First-principles data

Task: estimate the vdW-DF-cx result for tetragonal Ta2Pt intermetallic [#140].
Answer: volume 17.4 A^3/atom

Task: estimate the r²SCAN result for the (100) surface plane of orthorhombic HfTi2N (hafnium titanium nitride) [#65] (6.8 Å slab).
Answer: specific surface energy 2.08 J/m^2

Q: What does PET-OMAD-S (machine-learned potential) give for a neutral N interstitial in La2NTe [Cccm] (32-atom cell, from the pure elements)?
A: The E_f is -1.56 eV.

Task: estimate the r2SCAN+SOC result for Hf substituting for Ti in orthorhombic ZrTiTa2N4 (zirconium titanium tantalum nitride) [#25] (substituted fraction x = 1/4).
Answer: substitution energy E_sub -0.10 eV

Q: What does r²SCAN give for tetragonal Ti2Fe2IrRhAl2 [#115]?
A: The calculated maximum gap around the Fermi energy is 0.373 eV and the calculated ε(lowest unoccupied) − ε(highest occupied) is 0.373 eV.

Q: What does HSE03 give for orthorhombic NbVNi intermetallic [#38]?
A: The DOS within ~0.4 eV of EF is 0.833 states/eV per atom.

Q: What does r²SCAN give for the (10-11) surface plane of trigonal Mo2Al intermetallic [#164] (4.4 Å slab)?
A: The electron work function is 3.85 eV.

Task: estimate the GGA-PBEsol result for rhombohedral Pt4Au4MgAg7 intermetallic [#160].
Answer: volume 16.1 A^3/atom